Computed values

formula; symmetry; functional; density of states within about 0.2 eV of the Fermi level [states/eV per atom]
Zr₂CuAl₂; P4/mbm, no. 127; r2SCAN+rVV10; 0.442
Zr₂PdSb₃; P-4m2, no. 115; r2SCAN+SOC; 0.461